DFT results

Ca3As2P [P-62m], -0.75% uniaxial strain along [0001]
functional: DFT-PBEsol
density of states within about 0.4 eV of the Fermi level: 0.116 states/eV per atom
energy relative to the unstrained cell: 0.390 meV/atom
uniaxial stress, positive in tension: -0.683 GPa

HfNbTa2Ge2 [Cmcm], under 5 GPa pressure
functional: optB88-vdW
density of states within about 0.4 eV of the Fermi level: 0.475 states/eV per atom

Y6Pd2LiHg3 [I4mm]
functional: HISS
density of states within about 0.4 eV of the Fermi level: 0.483 states/eV per atom

Sc3Co6In2Ga [C2/m]
functional: BEEF-vdW
density of states within about 0.4 eV of the Fermi level: 0.545 states/eV per atom

Fe3IrN [Pm-3m]
functional: DFT-r2SCAN
remark: doubtful: two programs disagree under PBEsol
density of states within about 0.4 eV of the Fermi level: 0.713 states/eV per atom

Pb4ZnCuO6 [C2/m]
functional: DFT-PBEsol
density of states within about 0.4 eV of the Fermi level: 0.147 states/eV per atom
spin polarisation near the Fermi level: 8.53 %
largest spin moment on one atom: 0.439 μB

Y2FeZnC [P4/mmm]
functional: DFT-HSE06
density of states within about 0.4 eV of the Fermi level: 0.330 states/eV per atom

CrN [P63mc], in the MoN lattice
functional: DFT-PBEsol
remark: doubtful
density of states within about 0.4 eV of the Fermi level: 0.638 states/eV per atom
spin polarisation near the Fermi level: 32.42 %
largest spin moment on one atom: 1.518 μB
experiment: unstrained CrN (phase not stated): ordered moment 2.36 μB (for Cr, 4.2 K, low-temperature distorted phase, neutron diffraction)

HfV3Si2C6 [P3m1]
functional: DFT-r2SCAN
density of states within about 0.4 eV of the Fermi level: 0.471 states/eV per atom

Hf10PbSi [C2/m], in the Ti10PbSi lattice
functional: BEEF-vdW
density of states within about 0.4 eV of the Fermi level: 0.841 states/eV per atom

Ti3CoIr2Al6 [Cmmm], under 20 GPa pressure
functional: SCAN
density of states within about 0.4 eV of the Fermi level: 0.538 states/eV per atom

Mo3WC4 [Cm]
functional: DFT-PBEsol
density of states within about 0.4 eV of the Fermi level: 0.468 states/eV per atom
shear modulus (Hill average): 84.52 GPa
Young's modulus (Hill average): 224.4 GPa
highest zone-centre vibration of the computed cell: 660.3 cm⁻¹
energy of mixing from WC and MoC in the Cmcm structure: -4.339 meV/atom
Poisson's ratio (Hill average): 0.328

Sn5Si7 [Cm], under 3 GPa pressure
functional: DFT-PBEsol
density of states within about 0.4 eV of the Fermi level: 0.142 states/eV per atom

Cu2Ge4Sb5As [Cm]
functional: DFT-PBEsol
density of states within about 0.4 eV of the Fermi level: 0.183 states/eV per atom
shear modulus (Hill average): 26.58 GPa
Young's modulus (Hill average): 69.35 GPa
highest zone-centre vibration of the computed cell: 258.4 cm⁻¹
energy of mixing from CuGe2As3 and CuGe2Sb3 in the Imm2 structure: -0.104 meV/atom
Poisson's ratio (Hill average): 0.304

Co2RhNi3Sc6 [Immm]
functional: HSEsol
density of states within about 0.4 eV of the Fermi level: 0.495 states/eV per atom

SrMo2Ge2C [P4/mmm]
functional: vdW-DF-cx
density of states within about 0.4 eV of the Fermi level: 0.501 states/eV per atom

PdPtNi2GeSi [P4mm]
functional: r2SCAN+rVV10
density of states within about 0.4 eV of the Fermi level: 0.197 states/eV per atom
energy of mixing from Pt2Ni2GeSi and Pd2Ni2GeSi in the P4mm structure: -13.37 meV/atom

RhIn [R-3m]
functional: MS1
density of states within about 0.4 eV of the Fermi level: 0.499 states/eV per atom

NbTe2 [P63/mmc]
functional: r2SCAN+rVV10
density of states within about 0.4 eV of the Fermi level: 0.631 states/eV per atom

Sr5EuMg2Ag4 [I4/mmm]
functional: rMS-RPBEl
density of states within about 0.4 eV of the Fermi level: 1.152 states/eV per atom
spin polarisation near the Fermi level: 34.92 %
largest spin moment on one atom: 6.640 μB

BaHfAu2Ga2 [Amm2]
functional: WC
density of states within about 0.4 eV of the Fermi level: 0.457 states/eV per atom

Mo3PdSe8 [R-3]
functional: DFT-HSE06
density of states within about 0.4 eV of the Fermi level: 0.178 states/eV per atom
spin polarisation near the Fermi level: -72.67 %
largest spin moment on one atom: 1.780 μB

SrIrCd2 [Cm]
functional: BEEF-vdW
density of states within about 0.4 eV of the Fermi level: 0.525 states/eV per atom

RuSn2 [I4/mcm]
functional: MS2
density of states within about 0.4 eV of the Fermi level: 0.620 states/eV per atom